Simulation summary

formula; symmetry; method; result
NH4La(C2O4)(SO4)·H2O; P21/c; r2SCAN+rVV10 shifted to the HSE06 gap; "index of refraction for b-polarized light (589 nm) 1.64; n(589 nm) at 7° from the a axis 1.64; RI at 589 nm (close to the ab-plane normal) 1.67"
orthorhombic Ca1 Gd2 O4; Pnma, no. 62; r2SCAN shifted to the HSE06 gap; "a-axis refractive index at 589 nm 2.02; index of refraction for b-polarized light (589 nm) 2.05; refractive index for 589 nm light polarised parallel to the c-axis 2.01"
monoclinic Br2 Cu3 O6 Te2; C2/m, no. 12; r2SCAN+rVV10 shifted to the HSE06 gap; "n(589 nm) at 50° from the a axis 1.92; index of refraction at 589 nm for light polarized 32° from the c-axis 2.27; index of refraction for b-polarized light (589 nm) 2.35"
orthorhombic Cs1 K1 S3; Cmc2_1, no. 36; r2SCAN+rVV10 shifted to the HSE06 gap; "a-axis refractive index at 589 nm 2.27; index of refraction for b-polarized light (589 nm) 1.90; refractive index for 589 nm light polarised parallel to the c-axis 2.03"
SrLaMgTaO6; Pc; r2SCAN shifted to the HSE06 gap; "index of refraction at 589 nm for light polarized 19° from the c-axis 2.02; index of refraction for b-polarized light (589 nm) 2.03; n(589 nm) at 16° from the a axis 2.04"
tetragonal Cl6 Na1 Os1; P4_2/m, no. 84; r2SCAN+rVV10 shifted to the HSE06 gap; "ordinary refractive index at 589 nm 2.49; refractive index for 589 nm light polarised parallel to the c-axis 2.35"
TlY(SO4)2; C2/m; r2SCAN shifted to the HSE06 gap; "n(589 nm) at 7° from the a axis 1.64; index of refraction for b-polarized light (589 nm) 1.64; RI at 589 nm (close to the ab-plane normal) 1.66"
tetragonal Bi2 Br1 La1 O4; P4/mmm, no. 123; r2SCAN shifted to the HSE06 gap; "ordinary refractive index at 589 nm 2.44; refractive index for 589 nm light polarised parallel to the c-axis 2.27"
monoclinic Ba1 Gd2 O10 Si3; P2_1/m, no. 11; r2SCAN shifted to the HSE06 gap; "index of refraction for b-polarized light (589 nm) 1.72; index of refraction at 589 nm for light polarized 42° from the c-axis 1.74; n(589 nm) at 26° from the a axis 1.75"
monoclinic Ce1 Na3 Np2 S6; C2/m, no. 12; r2SCAN shifted to the HSE06 gap; "refractive index along c* at a wavelength of 589 nm 2.22; index of refraction at 589 nm along a principal axis tilted 31° from b 2.79; n(589 nm) at 31° from the a axis 2.86"
monoclinic C4H5CdN2O4P; P2_1/c, no. 14; r2SCAN+rVV10 shifted to the HSE06 gap; "refractive index for 589 nm light polarised parallel to the c-axis 1.68; index of refraction for b-polarized light (589 nm) 1.75; a-axis refractive index at 589 nm 1.82"
tetragonal Mg4 O5 V1; I4/m, no. 87; r2SCAN+U shifted to the HSE06 gap; "ordinary refractive index at 589 nm 1.81; refractive index for 589 nm light polarised parallel to the c-axis 1.85"
rhombohedral I1 Mg1 Sb1 Sr1; R-3m, no. 166; r2SCAN+rVV10 shifted to the HSE06 gap; "ordinary refractive index at 589 nm 2.79; refractive index for 589 nm light polarised parallel to the c-axis 2.68"
monoclinic Cd2 Pb1 Rb2 Te4; C2/m, no. 12; r2SCAN shifted to the HSE06 gap with spin–orbit coupling; "index of refraction at 589 nm for light polarized 30° from the c-axis 3.19; n(589 nm) at 10° from the a axis 3.28; index of refraction for b-polarized light (589 nm) 3.39"
monoclinic Ag1 Li1 Sb2 Se4; P2/m, no. 10; r2SCAN shifted to the HSE06 gap; "refractive index at 589 nm nearly normal to the bc plane 5.12; index of refraction for b-polarized light (589 nm) 6.09; index of refraction at 589 nm for light polarized 10° from the c-axis 6.26"
monoclinic C8H22N2O7; P2_1, no. 4; r2SCAN+rVV10 shifted to the HSE06 gap; "index of refraction for b-polarized light (589 nm) 1.53; index of refraction at 589 nm for light polarized 31° from the c-axis 1.58; n(589 nm) at 44° from the a axis 1.60"
triclinic Ca4 O20 Si4 Sn3 Ti1; P-1, no. 2; r2SCAN shifted to the HSE06 gap; "n(589 nm) at 25° from the a axis 1.78; index of refraction at 589 nm for light polarized 33° from the c-axis 1.80; index of refraction at 589 nm along a principal axis tilted 14° from b 1.83"
monoclinic Er2 Rb3 S6 Sm1; C2/m, no. 12; r2SCAN+rVV10 shifted to the HSE06 gap; "refractive index along c* at a wavelength of 589 nm 2.17; index of refraction for b-polarized light (589 nm) 2.28; a-axis refractive index at 589 nm 2.28"
trigonal ordered Mg0.5Cd0.5Te; P3m1, no. 156; r2SCAN+rVV10 shifted to the HSE06 gap; "ordinary refractive index at 589 nm 3.14; refractive index for 589 nm light polarised parallel to the c-axis 3.36"
monoclinic K3 Mg2 Rb1 Sn2; Pm, no. 6; r2SCAN shifted to the HSE06 gap; "n(589 nm) at 46° from the a axis 3.91; index of refraction at 589 nm for light polarized 33° from the c-axis 2.38; index of refraction for b-polarized light (589 nm) 3.69"
orthorhombic Ca1 Fe1 La1 O4; C222_1, no. 20; r2SCAN+U shifted to the HSE06 gap; "a-axis refractive index at 589 nm 2.17; index of refraction for b-polarized light (589 nm) 2.16; refractive index for 589 nm light polarised parallel to the c-axis 2.16"
hexagonal Lu1 S2 Tl1; P6_3/mmc, no. 194; r2SCAN+rVV10 shifted to the HSE06 gap; "ordinary refractive index at 589 nm 2.78; refractive index for 589 nm light polarised parallel to the c-axis 2.88"
tetragonal Cu1 F12 Rb4 Zn3; I4/mmm, no. 139; r2SCAN shifted to the HSE06 gap; "ordinary refractive index at 589 nm 1.50; refractive index for 589 nm light polarised parallel to the c-axis 1.52"
Hg3Te2I2; C2/c; r2SCAN+rVV10 shifted to the HSE06 gap; "index of refraction for b-polarized light (589 nm) 3.10; n(589 nm) at 17° from the a axis 3.16; index of refraction at 589 nm for light polarized 27° from the c-axis 3.28"